Simulation summary

Task: estimate the PET-OMAD-S+D3(BJ) (machine-learned potential) result for trigonal Hg$_2$MgTe$_6$Zn$_3$ [P3m1] (-1.2% axial strain in the [0001] direction).
Answer: lowest optical phonon at the zone centre (negative if imaginary) 10.02 cm⁻¹

Task: estimate the HSE06 result for orthorhombic CGeSi$_5$Sn [Pmm2].
Answer: density of states within about 0.2 eV of the Fermi level 0.048 states/eV per atom

Task: estimate the PBEsol result for tetragonal GaInS$_4$Sr [P4/nbm] (remark: without LO-TO splitting).
Answer: top optical phonon 370 cm-1

Q: What does HSE06 give for tetragonal As$_4$BNSb$_4$ [I$\bar{4}$]?
A: The theoretical smallest direct gap is 1.021 eV.

Task: estimate the PBEsol+SOC result for monoclinic FeMnNi$_4$Pt$_4$ [P2/m] (remark: not the ground state).
Answer: density of states within about 0.4 eV of the Fermi level 1.306 states/eV per atom, largest spin moment on one atom 3.262 μB and largest orbital moment on one atom, in size 0.053 μB

Task: estimate the PBEsol result for orthorhombic GeSiTa$_2$Zr$_2$ [Imma] (-1% isotropic strain within the (001) plane).
Answer: lowest optical phonon at the zone centre (negative if imaginary) 58.90 cm⁻¹

Task: estimate the PET-OMAD-S (machine-learned potential) result for rhombohedral In$_3$N$_7$Sc$_3$Y [R3m].
Answer: elastic constant C44 81.24 GPa, Poisson's ratio (Hill average) 0.266, longitudinal speed of sound in a polycrystal 6.953 km/s, transverse speed of sound in a polycrystal 3.927 km/s and elastic Debye temperature 565.2 K

Task: estimate the r2SCAN result for orthorhombic HfN$_3$Sc$_2$ [Immm].
Answer: volume 11.4 Å³/atom

Q: What does r2SCAN give for monoclinic CrLa$_2$MoO$_8$ [C2] (+3% axial strain in the [001] direction)?
A: The largest spin moment on one atom is 1.611 μB.

Q: What does PBEsol give for monoclinic ordered SiSe$_{0.5}$S$_{1.5}$ [C2]?
A: The volume is 22.6 Å³/atom.

Task: estimate the evGW0@r²SCAN result for tetragonal AgAlHg$_2$Te$_4$ [I$\bar{4}$2m] (P = 6 GPa).
Answer: theoretical band gap 1.34 eV

Q: What does r2SCAN give for tetragonal CoNiPt$_4$ [P4/mmm] (+0.75% axial strain in the [100] direction)?
A: The lowest optical phonon at the zone centre (negative if imaginary) is 60.80 cm⁻¹.

Task: estimate the r²SCAN+D3(BJ) result for orthorhombic ClH$_2$HgN [Pmma] (-1% axial strain in the [010] direction) (remark: without LO-TO splitting).
Answer: top optical phonon 3369 cm-1

Task: estimate the HSE06 result for trigonal CMoNbSn [P$\bar{3}$m1].
Answer: theoretical band gap 0.00 eV

Q: What does PBEsol give for Pb3STe2 [P-3m1]?
A: The highest zone-centre vibration of the computed cell is 176.8 cm⁻¹.

Q: What does PBEsol give for orthorhombic AlZr [Cmcm] (in the ZrSi lattice) (remark: doubtful)?
A: The mean Fermi velocity is 3.706 10⁵ m/s.

Task: estimate the r2SCAN result for Mg2Cd2Zn2TeSe5 [Pm].
Answer: density 4.746 g/cm³, mean distance to the nearest neighbour 2.561 Å, lattice constant a 7.322 Å, lattice constant b 4.231 Å, lattice constant c 10.74 Å and β of the conventional cell 103.1 °

Task: estimate the HSE06 result for Fe2AsPTe2 [P-1].
Answer: energy of formation -0.03 eV/atom

Q: What does LDA give for TiNbAl2 [P4/mmm]?
A: The density of states within about 0.2 eV of the Fermi level is 0.639 states/eV per atom and the mean Fermi velocity is 4.359 10⁵ m/s.

Q: What does MACE-MPA-0 (machine-learned potential) give for monoclinic InO$_8$Rh$_2$ScZn$_2$ [C2/m]?
A: The bulk modulus is 150 GPa.

Q: What does PBEsol+SOC give for hexagonal Au$_2$Cr [P6$_3$/mmc] (remark: not the ground state)?
A: The net moment is 1.26 μB/atom.

Task: estimate the PBEsol result for orthorhombic NbNiTi$_2$ [Cmmm] (remark: doubtful: it relaxed to a cell whose proportions differ from the given one's by over 8%).
Answer: density of states within about 0.4 eV of the Fermi level 1.117 states/eV per atom and highest zone-centre vibration of the computed cell 262.4 cm⁻¹

Task: estimate the r²SCAN+SOC result for cubic AuNi$_4$Sc [F$\bar{4}$3m] (+3.6% strain along the [111] axis, no transverse cell relaxation).
Answer: density of states within about 0.2 eV of the Fermi level 0.987 states/eV per atom, energy relative to the unstrained cell 14.26 meV/atom and uniaxial stress, positive in tension 9.639 GPa

Task: estimate the r²SCAN+SOC result for PdPtTe10 [P-1] (remark: doubtful: it includes the strain energy of another functional's geometry).
Answer: energy of formation -0.12 eV/atom